Calculated properties

Task: estimate the HSE06 result for an Al_Zn center in Co1 La6 Zn2 (space group P-62m) (1-in-6 replacement).
Answer: average DOS within approximately ±0.4 eV of the Fermi level 0.963 states/eV per atom

Q: What does HISS give for a Vac_Si^{×} center (site 4 of 6) in C7 Ge1 Si8 (space group Pmm2) (simulation box of 32 atoms)?
A: The average DOS within approximately ±0.4 eV of the Fermi level is 0.086 states/eV per atom.